orthorhombic LaY3Co4 (Imm2, #44) by DFT-r2SCAN => mean bond length at the Y site for 6-fold coordination 2.913 Å